Simulation summary

With LDA, we obtain for 6-layer AbACaCAbABcBAbABcB WSe2 (sites labeled bottom to top, uppercase for anions and lowercase for cations) (remark: not checked against measurements) a lattice parameter fixed to that of the isolated monolayer of 3.252 Å, a ΔV (top vacuum − bottom vacuum) of -65.5 mV and an out-of-plane 2D polarization (positive upward) of -0.580 pC/m.
With r2SCAN+rVV10, we obtain for a 5-layer stack of InSe in AbbA CaaC AbbA BccB CaaC stacking (sites labeled bottom to top, uppercase for anions and lowercase for cations) a lattice parameter fixed to that of the isolated monolayer of 4.005 Å.